Simulation summary

amorphous InGaZnO4 of low density (5.24 g/cm³), O atom (bonded to 3 In and 1 Zn; 3.75 Å from the defect) at interstitial H (charge -1; as a hydroxyl; nearest metals Zn at 2.3 Å, Zn at 2.6 Å, In at 2.9 Å, In at 3.0 Å and In at 3.3 Å) by r2SCAN (remark: not checked against measurements; a learned potential made the glass; metals trap two of the electrons, and in HSE06 such forms are almost never as stable as charge +1; without the cell's charged background, about 0.2 eV higher per unit of positive charge; with the core hole its sign may differ) -> initial-state chemical shift of the O 1s binding energy from its mean in the defect-free film -0.23 eV, O 1s binding energy shift in the initial-state approximation, relative to the same atom without the defect 0.14 eV